Calculated properties

PET-OMAD-S (machine-learned potential) gives ZnCd₃Te₃Se (R3m) a wavenumber of the lowest-lying optical phonon at the Brillouin zone centre (negative if imaginary) of 34.50 cm^-1.
rSCAN gives CaMg₂BiAs (P3m1) a calculated bandgap energy of 1.10 eV.